With r2SCAN+rVV10, we obtain for the etch step CCl4(g) → CCl3 (on 2 Rh) + Cl (on 3 Rh), where the CCl3 is held only through its Cl, with no bond from its C to the surface (CCl4 breaking its C-Cl bond) on pristine Rh(111) surface (0.99 nm² cell) (remark: not checked against measurements; a far lower form of the product probably exists; r2SCAN+rVV10's magnetism here may be an artefact) a reaction energy relative to the separated reactants of -1.79 eV.
Calculations on the reaction O-H* + Zr(NMe2)4 → O-Zr(NMe2)3* + HNMe2 (first ligand exchange) on hydroxylated wurtzite ZnO(10-10), with 3.0 terminal OH, 3.0 bridging OH and 3.0 H2O per nm² (1.34 nm² cell) with rev-vdW-DF2//r2SCAN+rVV10 (remark: not checked against measurements) yield an overall reaction energy, from separated reactants to separated products of -1.29 eV, a best-site reaction energy including product desorption, from separated reactants to separated products (best of the sites found) of -1.46 eV, a reaction energy ΔE, separated reactants → adsorbed products (before desorption) of -1.34 eV and a product desorption energy of 0.05 eV.
With RPBE//rev-vdW-DF2, we obtain for the elementary step N2O* + * → N2* + O* on Pt(111) (remark: not checked against measurements) a reaction energy E_rxn, non-interacting separate adsorbates of -1.34 eV.
Calculations on the reaction AlH2(N(CH3)2)* → AlH(N(CH3)2)* + H* on Al-terminated D023-ZrAl3(110) with RPBE//rev-vdW-DF2 (remark: this method puts whole depositions too far uphill) yield a reaction energy E_rxn, non-interacting separate adsorbates of 0.11 eV.
Calculations on hydrogen loss from EtCp on Ir(100) (EtCp_ad → cyclo[C(CH2CH2)CHCHCHCH]_ad + H_ad) with r2SCAN+rVV10//rev-vdW-DF2 (remark: not checked against measurements) yield a reaction energy E_rxn, non-interacting separate adsorbates of -0.63 eV.
With optB88-vdW//rev-vdW-DF2, we obtain for Ti(N(CH3)2)2Cl2(ads) → Ti(N(CH3)2)Cl2(ads) + N(CH3)2(ads) on the Si/Ti-terminated Ti5Si3(0001) surface (remark: this method puts whole depositions too far uphill; the program warned about an electronic state) a reaction energy E_rxn, non-interacting separate adsorbates of -0.83 eV.
With rev-vdW-DF2, we obtain for TaF* dissociation to Ta* + F* on Si-terminated TaSi2(10-12) at a preadsorbed Cl density of 3.9 nm⁻² (1.53 nm² cell) (remark: this method puts whole depositions too far uphill; an adsorbed state may be short-lived) a reaction energy E_rxn, non-interacting separate adsorbates of 1.20 eV.
Calculations on the reaction Si2H5* → SiH(SiH3)* + H* (decomposition of an adsorbed fragment; the group's H moves to a surface Si atom that is two bonds from its site, and its Si atom bonds to a surface Si atom that is two bonds from its site) at the two atoms of one dimer (Si-Si2H5 and Si-H) on otherwise clean Si(001)-2×1 (2.36 nm² cell) with HSE06-D3(BJ)//r2SCAN+rVV10 (remark: not checked against measurements; a bare dimer is flat rather than buckled in some state; its electronic state is in doubt; the reference surface relaxed to a lower form) yield a reaction energy to the product, at the best site found of -0.68 eV.
Calculations on the reaction AlH(Cp)* → Al(Cp)* + H* on Al/Cu-terminated θ-CuAl2(101) with r2SCAN+rVV10//rev-vdW-DF2 (remark: this method puts whole depositions too far uphill) yield a reaction energy E_rxn, non-interacting separate adsorbates of -0.28 eV.
Calculations on Hf(NH3)I* dissociation into HfI* and NH3* on the Hf/N-terminated HfN(100) surface with optB88-vdW//rev-vdW-DF2 (remark: this method puts whole depositions too far uphill) yield a reaction energy E_rxn, non-interacting separate adsorbates of 0.07 eV.
Calculations on the reaction O-Si(OEt)3* → O-SiH(OEt)2* + MeCH=O (β-hydride elimination; following O-H* + Si(OEt)4 → O-Si(OEt)3* + EtOH; the grafted Si is bonded to one O of the surface) on hydroxylated (101) surface of α-cristobalite SiO2, 4.9 OH nm⁻², all single silanols (1.63 nm² cell) with RPBE//r2SCAN+rVV10 (remark: not checked against measurements) yield a reaction energy to the separated products of 1.40 eV, an energy of reaction to the adsorbed products (desorption not included) of 1.64 eV and a product desorption energy of -0.23 eV.
Calculations on the reaction C2H4(g) → C2H4* (addition to dangling bonds; one C atom bonds to each site) at the two atoms of one dimer (bare Si and bare Si) on 3C-SiC(001)-2×1 with H on all other surface sites (1.52 nm² cell) with RPBE//r2SCAN+rVV10 (remark: not checked against measurements) yield a reaction energy from separated reactants to product of -1.95 eV.
With rev-vdW-DF2, we obtain for the reaction Ta((CH3)3CN)(HN(CH3)2)(N(CH3)2)2(NH2)* → Ta((CH3)3CN)(N(CH3)2)2(NH2)* + HN(CH3)2* on N-terminated ε-TaN(10-11) (remark: this method puts whole depositions too far uphill) a reaction energy E_rxn, non-interacting separate adsorbates of -2.20 eV.
Calculations on the reaction Si-O + H2S → Si-SH + H-O of one molecule with one Si-O bond in a-SiOCN containing 11 at.% H (Si40O40N18C10H14 cell) (at one 1.63 Å bond picked for a low transition state, with the attacked Si bonded to 4 O, and the leaving O to 2 Si at an angle of 156° to the bond) with r2SCAN+rVV10 (remark: this method missed its lab check on reaction energies; the glass is a bond-switching model) yield a reaction energy relative to the gas-phase molecule and the pristine glass (negative = exothermic) of 0.19 eV.
With rev-vdW-DF2//r2SCAN+rVV10, we obtain for the etch step (*Ge)2GeI2 → the surface without it + GeI2(g) (GeI2 leaving; once the site has reacted with 1 HI) on Ge(111), with one H on each top Ge atom (1.25 nm² cell) (remark: r2SCAN+rVV10 missed its lab check on desorption) a reaction energy to the separated products of 1.46 eV.
With optB88-vdW//rev-vdW-DF2, we obtain for AlH(CH3)2* ⟶ AlH(CH3)* + CH3* on Al/Ni-terminated NiAl(110) with a Cp areal density of 3.7 per nm² (1.64 nm² cell) (remark: this method puts whole depositions too far uphill; the layer rearranges into a higher form than its reference, and a lower one may exist) a reaction energy E_rxn, non-interacting separate adsorbates of 0.31 eV.
Calculations on HCl* dissociation to Cl* + H* on Si-terminated NbSi2(10-12) at a preadsorbed SiCl density of 3.9 nm⁻² (1.53 nm² cell) with optB88-vdW//rev-vdW-DF2 (remark: not checked against measurements) yield a reaction energy E_rxn, non-interacting separate adsorbates of -0.80 eV.